Computed values

At the PBE level, Al2As4CdSi [No. 121] shows an enthalpy of formation of -0.30 eV/atom.

According to HSE06, dipotassium tetraiodozincate [No. 11] has a calculated minimum direct band gap of 4.19 eV.